Calculated properties

| Formula | Space group | Theory | Remark | Result |
|---|---|---|---|---|
| Sr$_{16}$Ru$_{15}$O$_{48}$ | P-1, No. 2 | DFT-r2SCAN | the magnetic order is undecided | maximum on-site magnetic moment 1.32 μB; magnetisation μ$_{0M}$ 0.36 T; magnitude of the spin polarization at the Fermi level 100 %; FM stabilisation energy against the most favourable competing order -1 meV per magnetic atom |
| Fe$_{3}$GaSi$_{2}$ | P2$_{1}$2$_{1}$2$_{1}$, No. 19 | DFT-r2SCAN | - | maximum on-site magnetic moment 1.80 μB; magnetisation μ$_{0M}$ 0.74 T; magnitude of the spin polarization at the Fermi level 59 %; FM stabilisation energy against the most favourable competing order 36 meV per magnetic atom |
| TaCd8Zn7Si16P32 | I-4 | DFT-r2SCAN | the magnetic order is undecided | maximum on-site magnetic moment 0.37 μB; magnetisation μ$_{0M}$ 0.01 T; FM stabilisation energy against the most favourable competing order 0.0 meV per magnetic atom |
| Zr$_{3}$CoAs$_{2}$ | Pnma, No. 62 | DFT-r2SCAN | - | maximum on-site magnetic moment 0.78 μB; magnetisation μ$_{0M}$ 0.00 T; magnitude of the spin polarization at the Fermi level 0.00 %; FM stabilisation energy against the most favourable competing order -8 meV per magnetic atom |
| Y$_{5}$Tl$_{2}$Bi$_{2}$ | Cmce, No. 64 | r2SCAN+rVV10 | the magnetic order is undecided | maximum on-site magnetic moment 0.13 μB; magnetisation μ$_{0M}$ 0.04 T; magnitude of the spin polarization at the Fermi level 78 % |
| Gd$_{3}$Si$_{2}$O$_{8}$Br | Pnma, No. 62 | DFT-r2SCAN | - | maximum on-site magnetic moment 6.88 μB; magnetisation μ$_{0M}$ 0.00 T; FM stabilisation energy against the most favourable competing order -2 meV per magnetic atom |
| Mg$_{24}$Ni$_{7}$FeO$_{32}$ | Pm-3m, No. 221 | r2SCAN+U | - | maximum on-site magnetic moment 3.39 μB; magnetisation μ$_{0M}$ 0.04 T; FM stabilisation energy against the most favourable competing order -133 meV per magnetic atom |
| Be$_{35}$TcO$_{36}$ | P3m1, No. 156 | DFT-r2SCAN | - | maximum on-site magnetic moment 2.63 μB; magnetisation μ$_{0M}$ 0.11 T |
| ZrAu$_{2}$ | I4/mmm, No. 139 | DFT-r2SCAN | the magnetic order is undecided | maximum on-site magnetic moment 0.18 μB; magnetisation μ$_{0M}$ 0.06 T; magnitude of the spin polarization at the Fermi level 37 %; FM stabilisation energy against the most favourable competing order -1 meV per magnetic atom |
| Ag$_{7}$ZnAu$_{8}$F$_{32}$ | I422, No. 97 | PBE0 | - | maximum on-site magnetic moment 0.07 μB; magnetisation μ$_{0M}$ 0.02 T |
| La$_{8}$Sc$_{7}$CrO$_{24}$ | P-1, No. 2 | DFT-HSE06 | the magnetic order is undecided | maximum on-site magnetic moment 2.47 μB; magnetisation μ$_{0M}$ 0.07 T; FM stabilisation energy against the most favourable competing order -1 meV per magnetic atom |
| CaTiMo(AsO$_{4}$)$_{3}$ | R3c, No. 161 | r2SCAN+U | - | maximum on-site magnetic moment 1.66 μB; magnetisation μ$_{0M}$ 0.00 T; FM stabilisation energy against the most favourable competing order -5 meV per magnetic atom |